Computed values

Formula; Case; Method; Remark; Result
3C-SiC crystal (F-43m) with 3.0×10²¹ nitrogen atoms per cubic centimeter incorporated on 6.25% of its carbon sites; non-SOC calculation, ordered array of neutral impurities, host at its undoped r2SCAN lattice constants; TASK on r2SCAN geometries; the same calculation in HSE06 missed its lab check; "theoretical change in the band gap (undoped host with as many electrons in jellium) -0.087 eV; optical effective mass (undoped host with as many electrons in jellium) 0.382 m_e; unscreened plasma energy (undoped host with as many electrons in jellium) 3.30 eV"
Si3Ge (P-4m2) with a substitutional Te concentration of 2.5×10²⁰/cm³ (2.08% of Ge lattice sites); ordered alloy supercell, periodic charge-neutral doping, pristine r2SCAN lattice constants, SOC not included; r²SCAN; the same calculation in HSE06 missed its lab check; theoretical change in the band gap (undoped host with as many electrons in jellium) 0.000 eV
4H-SiC (P63mc) with Sb on 1.56% of the Si sites (7.6×10²⁰ cm⁻³); periodic array of neutral dopants, site beside 4 C (hexagonal), at the undoped r2SCAN lattice, site symmetry 3m, no spin-orbit coupling; r²SCAN; "the same calculation in HSE06 missed its lab check; another form is close in energy, and other methods may prefer it"; "theoretical change in the band gap (undoped host with as many electrons in jellium) -0.006 eV; optical effective mass (undoped host with as many electrons in jellium) 0.420 m_e; unscreened plasma energy (undoped host with as many electrons in jellium) 1.58 eV"
SiGe (F-43m) with Sb on 0.926% of the Si sites (2.2×10²⁰ cm⁻³); ordered alloy, periodic array of neutral dopants, at the undoped r2SCAN lattice, no spin-orbit coupling; TASK on r2SCAN geometries; the same calculation in HSE06 missed its lab check; "theoretical change in the band gap (undoped host with as many electrons in jellium) -0.008 eV; optical effective mass (undoped host with as many electrons in jellium) 0.306 m_e; unscreened plasma energy (undoped host with as many electrons in jellium) 0.989 eV"